First-principles data

methylated a-SiO₂ (SiOCH model) with 2.8 Si-CH₃ and 1.4 OH per nm², reaction O-H* + SiHCl3 → O-SiHCl2* + HCl, simulation cell cross-section 1.45 nm² by rev-vdW-DF2//r²SCAN+rVV10 (remark: not checked against measurements; one patch of a glass that a learned potential made; the slab may have a lower form) → reaction energy to the adsorbed products, relative to the separated reactants -0.63 eV, energy of the separated products relative to the separated reactants -0.42 eV, ΔE_des (gaseous product) 0.21 eV
PtSi(011) surface step from NH₃* + O* to NH₂* + OH* (terminating layer Si, crystal axes b < a < c) by rev-vdW-DF2 (remark: not checked against measurements; the surface itself rearranges) → ΔEr (each adsorbed species calculated separately) -1.02 eV
reaction Rh(Me-amd)* → Rh* + Me-amd* on Rh(111), Me-amd: N,N'-dimethylacetamidinate by r²SCAN+rVV10//rev-vdW-DF2 (remark: this method puts whole depositions too far uphill; the slab's lower magnetic state isn't used) → ΔEr (each adsorbed species calculated separately) 0.08 eV
surface dissociation step N(CH₃)₂* + * → CH₃NCH₂* + H* on Al/Sc-terminated Al₃Sc(111) by r²SCAN+rVV10//rev-vdW-DF2 (remark: not checked against measurements) → ΔEr (each adsorbed species calculated separately) -0.55 eV
the reaction HCOOH* → CHOH* + O* on Mo(110) precovered with 5.3 Br per nm², 1.12 nm² cell by optB88-vdW//rev-vdW-DF2 (remark: not checked against measurements; the layer rearranges into a higher form than its reference, and a lower one may exist; an adsorbed state may be short-lived) → ΔEr (each adsorbed species calculated separately) -0.83 eV
Si₃₀B₈O₇₂ glass (a borosilicate with cation ratio B:Si = 4:15), reaction Si-O + H2O → Si-OH + H-O of one molecule with one Si-O bond, minimum encountered when sampling such bonds by rev-vdW-DF2 on r²SCAN+rVV10 geometries (remark: the same calculation in r2SCAN+rVV10 missed its lab check on reaction energies; the glass is a bond-switching model) → ΔE_rxn (vs. free molecule + empty glass, negative = favourable) -0.63 eV
bare Ru(0001), reaction Ru(dmbd)(CO)3 → Ru(dmbd)(CO)3* (between the inhibitors; Ru(dmbd)(CO)3 = tricarbonyl(2,3-dimethylbutadiene)ruthenium) at a full inhibitor layer of acetylacetone (enol) (bound by Hacac → C5H7O2* + ½ H2; 2.5 per nm²), less one molecule per cell,, 1.57 nm² cell by rev-vdW-DF2//r²SCAN+rVV10 (remark: not checked against measurements; other bonds change too) → reaction energy to the adsorbed products, relative to the separated reactants -2.81 eV
hydroxylated m-ZrO₂(1̄11) with 4.5 bridging OH/nm², reaction O-[C6H11]* + Ru(EtCp)2 → O-Ru(EtCp)* + [C6H11]EtCp (Ru(EtCp)2 = bis(ethylcyclopentadienyl)ruthenium) at a full inhibitor layer of 3-hexyne (bound by hexyne + H* → C6H11*; 3.0 per nm²), less one molecule per cell,, simulation cell cross-section 1.33 nm² by r²SCAN+rVV10 (remark: not checked against measurements; other bonds change too; the reference layer relaxed to a lower form) → reaction energy to the adsorbed products, relative to the separated reactants 1.68 eV
the reaction TaF2* → TaF* + F* on Si-terminated TaSi2(10-12) by r²SCAN+rVV10//rev-vdW-DF2 (remark: this method puts whole depositions too far uphill) → ΔEr (each adsorbed species calculated separately) -0.11 eV
CHNH(ads) → CNH(ads) + H(ads) on Si-terminated tetragonal WSi₂(112) by optB88-vdW//rev-vdW-DF2 (remark: not checked against measurements; the surface itself rearranges) → ΔEr (each adsorbed species calculated separately) -0.03 eV
the reaction TiH(NH2)Cl* → TiHCl* + NH2* on N/Ti-terminated TiN(100) by rev-vdW-DF2 (remark: this method puts whole depositions too far uphill) → ΔEr (each adsorbed species calculated separately) 1.48 eV
the reaction Al(CH3)3* + RhF6* → Al(CH3)3F* + RhF5* on Al/Rh-terminated RhAl(110) by RPBE//rev-vdW-DF2 (remark: this method puts whole depositions too far uphill) → ΔEr (each adsorbed species calculated separately) -3.36 eV
Si(111), with one H on each top Si atom, etch step (*Si)SiCl3 + H(g) → *Si• + SiHCl3(g) (H• breaking the last Si-Si back bond), 1.15 nm² cell by HSE06-D3(BJ)//r²SCAN+rVV10 (remark: not checked against measurements) → net reaction energy including product desorption, relative to the separated reactants -0.59 eV, final-state energy before desorption, relative to the separated reactants -1.06 eV, energy to desorb the gaseous product 0.47 eV
reaction SiF* + H* → HF* + Si* on Mo/Si-terminated tetragonal MoSi2(110) by RPBE//rev-vdW-DF2 (remark: not checked against measurements) → ΔEr (each adsorbed species calculated separately) 1.04 eV
a-HfO₂ with an OH site density of 6.7 sites/nm², reaction O-H* + Hf(MeCp)2Me(OMe) → O-Hf(MeCp)2(OMe)* + CH4 (Hf(MeCp)2Me(OMe) = methoxo(methyl)bis(methylcyclopentadienyl)hafnium) at a full inhibitor layer of butylphosphonic acid (bound by BuPO3H2 + OH* → PC4H10O3* + H2O; 3.3 per nm²), less one molecule per cell,, simulation cell cross-section 1.19 nm² by rev-vdW-DF2//r²SCAN+rVV10 (remark: not checked against measurements; a product has no bond to the surface, and might desorb; a surface atom is drawn up, over an unknown barrier; one patch of a glass that a learned potential made) → reaction energy to the adsorbed products, relative to the separated reactants -1.49 eV
the reaction cyclo[CH(SiCl)CHCHCHCH]* → (Cp)* + SiCl* on Co/Si-terminated CoSi(100) by rev-vdW-DF2 (remark: not checked against measurements) → ΔEr (each adsorbed species calculated separately) 0.26 eV
bare Cu(111), reaction [I]* + HfCl4 → Cl* + [I]HfCl3 at a full inhibitor layer of iodoethane (bound by EtI → C2H5* + I*; 2.7 per nm²), 1.48 nm² cell by rev-vdW-DF2//r²SCAN+rVV10 (remark: not checked against measurements) → energy of the separated products relative to the separated reactants 0.99 eV
the reaction AlH(CH3)2Cl* → Al(CH3)2Cl* + H* on Al-terminated RuAl(100) by rev-vdW-DF2 (remark: this method puts whole depositions too far uphill) → ΔEr (each adsorbed species calculated separately) 0.33 eV
amorphous Si₃N₄ with surface densities of 4.3 NH₂ and 4.3 NH per nm², reaction MeSO3H → O3SMe* + H* (by O-H scission, opening one of the surface's Si-N bonds; MeSO3H = methanesulfonic acid), simulation cell cross-section 1.16 nm² by HSE06-D3(BJ)//r²SCAN+rVV10 (remark: not checked against measurements; its edge-sharing tetrahedra may be unusually reactive; one patch of a glass that a learned potential made; the slab has a lower form) → reaction energy to the adsorbed products, relative to the separated reactants -1.33 eV
the reaction BH2* → BH* + H* on W(110) by optB88-vdW//rev-vdW-DF2 (remark: not checked against measurements) → ΔEr (each adsorbed species calculated separately) -0.02 eV
reaction Ni(CH3N(CH2)CH2CH(CH3)O)(dmap)* → Ni(dmap)* + CH3N(CH2)CH2CH(CH3)O* on Ni-terminated δ-Ni2Si(100) (axes b < a < c), dmap: 1-dimethylamino-2-propoxide by r²SCAN+rVV10//rev-vdW-DF2 (remark: this method puts whole depositions too far uphill) → ΔEr (each adsorbed species calculated separately) -0.76 eV
BBB_ad → B2_ad + B_ad on IrSi (011) (Si-terminated, axes b < a < c) by r²SCAN+rVV10//rev-vdW-DF2 (remark: not checked against measurements) → ΔEr (each adsorbed species calculated separately) 0.38 eV
H₂_ads → 2 H_ads on Ir(111) (preadsorbed acac, 3.1 nm⁻²), 1.61 nm² cell, acac: acetylacetonate by RPBE//rev-vdW-DF2 (remark: not checked against measurements; an adsorbed state may be short-lived; only a state on top of the layer, and a chemisorbed one may have been missed; it may split as it lands; the layer rearranges into a lower form than its reference; the layer has a lower arrangement that the search missed; the search may have missed a lower arrangement of the layer) → ΔEr (each adsorbed species calculated separately) -0.29 eV
the reaction HCN* → CH* + N* on Si-terminated TiSi(210) (axes b < c < a) by optB88-vdW//rev-vdW-DF2 (remark: not checked against measurements) → ΔEr (each adsorbed species calculated separately) -0.67 eV